crystal & space group & case & theory & remark & result \\
\hline
WSSe & - & two-dimensional crystal, uniaxial Δa/a$_0$ = +4% at fixed transverse dimensions, with a the shortest lattice vector & PET-OMat-S+D3(BJ) (machine-learned potential) & - & energy relative to the unstrained cell 17.39 meV/atom; uniaxial stress, positive in tension 4.462 N/m \\
Al$_3$FeCo$_2$Ni$_2$ & No. 107 & -0.8% [100] uniaxial strain & MACE-MPA-0 (machine-learned potential) & - & energy relative to the unstrained cell 0.470 meV/atom; uniaxial stress, positive in tension -1.567 GPa \\
ordered Cd$_{0.5}$Zn$_{0.5}$O & No. 8 & +1.12% shear deformation between [010] and [100] & SevenNet-0 (machine-learned potential) & - & energy relative to the unstrained cell 0.134 meV/atom; shear stress 0.263 GPa \\
alpha-quartz silicon(IV) oxide & No. 154 & biaxially strained by +2.4% in the (0001) plane, cell otherwise fixed & Tersoff (force field) & - & energy relative to the unstrained cell 8.003 meV/atom; mean in-plane stress, positive in tension 3.838 GPa \\
cubic indium mononitride & - & -1% biaxial strain parallel to (001) & LDA & - & energy relative to the unstrained cell 1.452 meV/atom; mean in-plane stress, positive in tension -1.422 GPa \\
ordered Si$_{0.5}$Ge$_{0.5}$C$_7$ & No. 44 & biaxially strained by +3% in the (001) plane, cell otherwise fixed & GFN1-xTB (tight binding) & - & energy relative to the unstrained cell 33.48 meV/atom; mean in-plane stress, positive in tension 23.62 GPa \\
Hf2CN & C2 & +0.75% biaxial strain in the (001) plane & PET-OMAD-S (machine-learned potential) & - & energy relative to the unstrained cell 1.950 meV/atom; mean in-plane stress, positive in tension 3.502 GPa \\
ZnHfF$_6$ & No. 225 & biaxially strained by -3.6% in the (110) plane, cell otherwise fixed & PBE & doubtful & energy relative to the unstrained cell 29.75 meV/atom \\
NiAs-type PtSn & P63/mmc & -2% uniaxial strain along [11-20] & WC & doubtful: it includes the strain energy of another functional's geometry & energy relative to the unstrained cell -0.580 meV/atom \\
Ga3AlN2P2 & Cmm2 & +3.6% biaxial strain in the (001) plane, other dimensions held & PBEsol+D3(BJ) & - & energy relative to the unstrained cell 30.96 meV/atom; mean in-plane stress, positive in tension 8.437 GPa \\
PtNi$_3$SiGe$_3$ & No. 6 & biaxially strained by -3% in the (001) plane, cell otherwise fixed & PBEsol & doubtful & energy relative to the unstrained cell 34.11 meV/atom \\
MgCdZn2Te4 & Cm & -1.5% biaxial strain in the (001) plane & LDA & - & energy relative to the unstrained cell 2.961 meV/atom; mean in-plane stress, positive in tension -1.044 GPa \\
ZrNbNi2 & Pm & -3.6% uniaxial strain along [010] & PET-OMAD-S (machine-learned potential) & - & energy relative to the unstrained cell 5.800 meV/atom; uniaxial stress, positive in tension -3.469 GPa \\
Sc$_2$Ge$_2$Te$_5$ & No. 164 & +0.75% biaxial strain parallel to (0001) & rev-vdW-DF2 & - & energy relative to the unstrained cell 0.768 meV/atom; mean in-plane stress, positive in tension 0.607 GPa \\
ordered W$_{0.5}$Mo$_{0.5}$N & No. 156 & -1% biaxial strain parallel to (0001) & PET-OMat-S (machine-learned potential) & - & energy relative to the unstrained cell 4.916 meV/atom; mean in-plane stress, positive in tension -7.849 GPa \\
ordered Si$_{0.75}$Ge$_{0.25}$O$_2$ & No. 148 & biaxially strained by +3% in the (0001) plane, cell otherwise fixed & CHGNet 0.3.0 (machine-learned potential) & - & energy relative to the unstrained cell 24.25 meV/atom; mean in-plane stress, positive in tension 14.26 GPa \\